Simulation summary

Compound; Space group; Method; Largest spin moment on one atom [μB]
ReWS3Se; P3m1, #156; DFT-HSE06; 0.611
MnVO2F4; P31; PBE+U; 3.820